First-principles data

With SCAN, we obtain for trigonal Ga2AlP2As (space group P3m1) a theoretical direct gap E_g,dir of 1.465 eV.